We ran DFT-LDA on In3GaP4 [P-43m, #215] (remark: doubtful: it includes the strain energy of another functional's geometry) and found that its ΔH_mix relative to InP (F-43m) and GaP (F-43m) is 16.56 meV per atom.
We ran GFN1-xTB (tight binding) on luzonite-type InGa3P4 and found that its ΔH_mix relative to InP (F-43m) and GaP (F-43m) is -97.55 meV per atom.